Computed values

TiAl3 on AlP(110)
functional: r²SCAN
interfacial energy: 1.40 J/m²

GaAs(110)/Rh interface
functional: r²SCAN
interfacial energy: -0.13 J/m²

Si(110)/Cr<sub>3</sub>Si interface, with C segregation
functional: r²SCAN
interfacial energy: 1.81 J/m²

F-terminated diamond(001)/Zr interface
functional: r²SCAN
interfacial energy: -2.48 J/m²

ZrSi2 on Si(110), with segregated Se
functional: r²SCAN
interfacial energy: 0.91 J/m²

Zr5Si3 on BeTe(001)
functional: r²SCAN
interfacial energy: 0.65 J/m²

Ga<sub>2</sub>AsP(110)/Ti interface
functional: r²SCAN
interfacial energy: -1.23 J/m²

ZnS(110)/PtTe interface
functional: r²SCAN
interfacial energy: 1.06 J/m²

Si(111)/TiSi<sub>2</sub> interface, with Al segregation
functional: r²SCAN
interfacial energy: 1.28 J/m²

RhSi on F-terminated diamond(111)
functional: r²SCAN
interfacial energy: -3.97 J/m²

O-terminated diamond(110)/PdH interface
functional: r²SCAN
interfacial energy: 0.02 J/m²

InP(001)/ReO<sub>3</sub> interface
functional: r²SCAN
interfacial energy: -0.36 J/m²